DFT results

DD-r2SCAN predicts that B on Si's site next to Cl on C's site in 4H-SiC (P63mc) (in its lowest form at each charge) (remark: not checked against measurements) has a relaxation volume in charge state +1 with the Fermi level at the valence band maximum of 4.4 Å^3, a ΔV_rel (q = +1, EF = EC) of 4.9 Å^3, a sensitivity of the defect formation energy to biaxial tensile strain in the (001) plane, charge state +1, electron chemical potential at the VBM of -187 meV/%, a lowest slope of formation energy vs. tensile strain among defect orientations, uniaxial stress along [100], charge +1, Fermi level at the valence band maximum of -102 meV/% and an upper limit over orientations of the formation energy vs. tensile strain slope, uniaxial stress along [100], charge +1, Fermi energy at the valence band edge of -40 meV/%.
r²SCAN gives the point defect Irᵢ in corundum (Al₂O₃) (in its lowest form at each charge) (remark: not checked against measurements) a relaxation volume in charge state +1 with the Fermi level at the valence band maximum of 20.7 Å^3, a ΔV_rel (q = +1, EF = EC) of 28.7 Å^3, a sensitivity of the defect formation energy to biaxial tensile strain in the (001) plane, charge state +1, electron chemical potential at the VBM of -367 meV/%, a lowest slope of formation energy vs. tensile strain among defect orientations, uniaxial stress along [100], charge +1, Fermi level at the valence band maximum of -169 meV/% and an upper limit over orientations of the formation energy vs. tensile strain slope, uniaxial stress along [100], charge +1, Fermi energy at the valence band edge of -107 meV/%.